Within DFT-r2SCAN, La2ZnSi2 (space group P6_3/mmc) is found to have a net magnetization of 0.00 μB per atom.
Within DFT-r2SCAN, melilite-type Na2LiBe2F7 is found to have a formation enthalpy of -3.31 eV atom⁻¹.
Within r²SCAN+U+rVV10, Cs3W2NCl10 (space group I4/mmm) is found to have a formation enthalpy of -1.51 eV atom⁻¹.
Within DFT-PBE, Mg2Pt2Ga (space group Immm) is found to have a calculated VBM–CBM gap of 0.00 eV.
BaLaFe2O6 (space group P4/mmm) was studied in DFT-r2SCAN, where its V/N equals 12.1 Å3/atom.
Ca2NiIrO6 (space group P2_1/c) was studied in r²SCAN+U, where its ρ_calc equals 6.25 g cm⁻³ and its ΔE vs. competing phases equals -26 meV/atom.
TcBe2 (space group P6_3/mmc) was studied in DFT-PBE, where its V/N equals 9.7 Å3/atom.
Within DFT-r2SCAN, Ag2BaGaTe4 (space group I-42m) is found to have a V/N of 31.9 Å3/atom.